First-principles data

[B3LYP-D4/C-PCM with 12 explicit outer waters] aqueous [Co(C2H7O7P2)(H2O)4]⁺, octahedral, quartet, ligand bound by 2 phosphoryl O, protonated at alcohol O and phosphoryl O ×3; ligand, in any protonation state: 1-hydroxyethane-1,1-diphosphonate: Co–O(ligand phosphoryl) bond distance (mean) = 2.135 Å, average Co–O distance to the coordinated water molecules = 2.144 Å, number of solute–outer water hydrogen bonds with the solute as donor = 9, number of hydrogen bonds donated to the solute by outer-shell water molecules = 6
[B3LYP-D4/C-PCM with 12 explicit outer waters] [Co(P2O7)(H2O)4]2− in water, octahedral, quartet, ligand bound by 2 phosphoryl O; ligand, in any protonation state: pyrophosphate: Co–O(ligand phosphoryl) bond distance (mean) = 2.077 Å, average Co–O distance to the coordinated water molecules = 2.164 Å, number of solute–outer water hydrogen bonds with the solute as donor = 4, number of hydrogen bonds donated to the solute by outer-shell water molecules = 11
[B3LYP-D4/C-PCM with 12 explicit outer waters] aqueous [Co(C2H6O7P2)(H2O)4]⁺, octahedral, singlet, ligand bound by 2 phosphoryl O, protonated at alcohol O and phosphoryl O ×2; ligand, in any protonation state: 1-hydroxyethane-1,1-diphosphonate: Co–O(ligand phosphoryl) bond distance (mean) = 1.896 Å, average Co–O distance to the coordinated water molecules = 1.925 Å, number of solute–outer water hydrogen bonds with the solute as donor = 7, number of hydrogen bonds donated to the solute by outer-shell water molecules = 4